Calculated properties

| compound | case | theory | remark | result |
|---|---|---|---|---|
| polar orthorhombic (Pca21) ZrO2 with Sr on 6.25% of the cation sites and compensating vacancies on 3.12% of the O sites | clamped to the polar phase's (111) plane at -2% biaxial strain, in its own lowest orientation, one quasi-random Zr30Sr2O62 cell | r2SCAN+rVV10 | - | effective coordination number of Sr 6.6; mean bond length of Sr 2.453 Å; effective coordination number of Zr 6.5; mean bond length of Zr 2.126 Å; effective coordination number of O 3.3; mean bond length of O 2.129 Å |
| cell of 16 SrO formula units in the NaCl structure with 4 Be substituting for Sr | one quasi-random cell, stress-free, space group P1 | r2SCAN+rVV10 | not checked against measurements | effective coordination number of Sr 5.4; largest displacement of Sr from its ideal site 0.56 Å; largest displacement of O from its ideal site 0.89 Å |
| tetragonal (P42/nmc) Hf0.5Zr0.5O2 with Sr on 6.25% of the cation sites and Ta on 12.5% of the cation sites | stress-free, one quasi-random Hf13Zr13Ta4Sr2O64 cell | r2SCAN+rVV10 | the tetragonal cell is distorted, and is tetragonal only on average | effective coordination number of Sr 7.9; mean bond length of Sr 2.445 Å; effective coordination number of O 3.3; mean bond length of O 2.132 Å |
| P21/c monoclinic phase of ZrO2 with Sr dopants on 6.25% of cation sites and W co-dopants on 6.25% | stress-free, one quasi-random Zr28Sr2W2O64 cell | r2SCAN+rVV10 | - | effective coordination number of Sr 6.7; mean bond length of Sr 2.378 Å; effective coordination number of Zr 6.6; mean bond length of Zr 2.141 Å; effective coordination number of W 6.2; mean bond length of W 1.968 Å |